DFT results

1. Se$_{2}$S (C2, no. 5): PBE+D3(BJ) (remark: doubtful: the cell and its end members may not have kept one structure) energy of mixing from Se and S in the P3121 structure 27.26 meV/atom